First-principles data

Compound & System & Functional & Remark & Result \\
\hline
H-terminated GaN(0001)-(2×2) with N adatoms & reaction Al(CH3)3(g) + H* → Al(CH3)2* + CH4(g) (exchange with a surface group; the molecule's C atom bonds to the surface group's H atom, and the rest of the molecule stays on the surface) at a surface N adatom, surface cell area 1.05 nm² & HSE06-D3(BJ)//r²SCAN+rVV10 & not checked against measurements & adsorption energy before reaction (negative if bound) -1.20 eV; reaction energy ΔE, separated reactants → separated products -1.37 eV; energy of reaction from isolated reactants to adsorbed products, before any product desorbs -1.66 eV; energy of desorption of the gaseous product 0.29 eV \\
amorphous InGaZnO_x (In/Ga/Zn molar ratio 1/2/1) & O atom (bonded to 1 In, 2 Ga and 1 Zn at 1.91 to 2.14 Å), pristine structure from quench run 4 & LAK on r²SCAN geometries & such values missed their lab check; a learned potential made the glass & NQCC C_Q for ¹⁷O -2.65 MHz \\